Computed values

With PBEsol, we obtain for AlIn2N2P (P3m1) a volume of 16.5 Å³/atom.
Calculations on Pb3SnTe4 (C2/m, No. 12) (+1% (001) biaxial strain) with GFN1-xTB (tight binding) yield a volume of 29.0 Å³/atom.
With PET-OMat-S (machine-learned potential), we obtain for CaAuAl4Ge2 (R-3m, No. 166) a volume of 20.7 Å³/atom.
Calculations on Mg2Hf2Pt4SbAs3 (C2, No. 5) (-2.4% (001) biaxial strain) with optPBE-vdW yield a volume of 19.9 Å³/atom.